Pt(111), with a quarter layer of O in fcc hollows (2×2)
functional: r²SCAN+rVV10
work function: 5.9 eV

TiN(111), with a full layer of NH in the places of the next N
functional: r²SCAN+rVV10
remark: an idealized termination
work function: 2.5 eV

Cu(111) with a top layer of composition Cu0.75W0.25
functional: PBEsol
remark: the added element's arrangement is assumed
work function: 4.8 eV

MoSi2(001) surface (No. 139), outer planes as cut: Si/Mo/Si/Si at depths of 0.0/1.3/2.6/3.9 Å, axes: 3.2 × 3.2 × 7.9 Å
functional: rev-vdW-DF2
remark: not checked against measurements
work function: 4.7 eV
measured: MoSi2 (I4/mmm): work function = 4.73 eV

bare Pd(111)
functional: r²SCAN+rVV10
work function: 5.3 eV

Pd2Si (P-62m), (10-10) surface, outer planes as cut: Si/Pd/Pd/Si at depths of 0.0/0.3/1.5/1.9 Å
functional: RPBE//rev-vdW-DF2
remark: not checked against measurements
work function: 4.6 eV
measured: Pd2Si (P-62m): work function = 5.1 eV

IrAl (Pm-3m), (100) surface, 17.9 Å slab, relaxed in the 1×1 cell, cut between atomic planes 1.50 Å apart, with Al outermost on one side and Ir on the other
functional: r²SCAN
work function (on the side cut with Al outermost): 4.5 eV
work function (on the side cut with Ir outermost): 4.7 eV

NiAl (No. 221), (4 4 -1) face, unreconstructed vicinal with (110) terraces, next-to-lowest-energy edge termination in PBEsol with chemical potentials halfway between their limits, least coordinated site 7-coordinate Ni, 0.5 Al missing per repeat compared with bulk and terraces
functional: PBEsol
remark: not checked against measurements
work function: 4.7 eV

ZrAl3(001) surface (No. 139), outer planes as cut: Al2/Al/Zr/Al2 at depths of 0.0/2.2/2.3/4.3 Å, axes: 4.0 × 4.0 × 17.3 Å
functional: RPBE//rev-vdW-DF2
remark: not checked against measurements
work function: 4.1 eV
measured: ZrAl3 (phase not stated): work function = 3.31 eV (1400 K, approximate)

Rh(335) surface (No. 225), unreconstructed (111) vicinal
functional: PBEsol
remark: not checked against measurements
work function: 5.0 eV
measured: Rh (fcc, Fm-3m): work function = 4.8 eV (photoelectric)

NiSi(011) surface (No. 62), outer planes as cut: Ni2/Si2/Si2/Ni2 at depths of 0.0/0.8/1.7/2.5 Å, axes: 5.2 × 3.4 × 5.6 Å
functional: optB88-vdW//rev-vdW-DF2
remark: not checked against measurements
work function: 4.7 eV
measured: NiSi (Pnma): work function = 4.84 eV (approximate value)

clean RuAl(110)
functional: RPBE on r²SCAN+rVV10 geometries
work function: 4.6 eV

VAl3(101) surface (No. 139), outer planes as cut: Al/V/Al/Al at depths of 0.0/0.9/1.7/2.6 Å, axes: 3.8 × 3.8 × 8.3 Å
functional: r²SCAN+rVV10//rev-vdW-DF2
remark: not checked against measurements
work function: 4.8 eV

Ni(110) surface
functional: r²SCAN+rVV10
work function: 4.4 eV

NbAl3(103) surface (No. 139), outer planes as cut: Al/Al/Nb/Al at depths of 0.0/0.6/1.2/1.7 Å, axes: 3.8 × 3.8 × 8.6 Å
functional: rev-vdW-DF2
remark: not checked against measurements
work function: 4.5 eV

PtSi(102) surface (No. 62), outer planes as cut: Si/Pt/Si2/Pt at depths of 0.0/0.1/0.4/0.7 Å, axes: 5.7 × 3.6 × 6.0 Å
functional: optB88-vdW//rev-vdW-DF2
remark: not checked against measurements
work function: 5.0 eV
measured: PtSi (Pnma): work function = 4.97 eV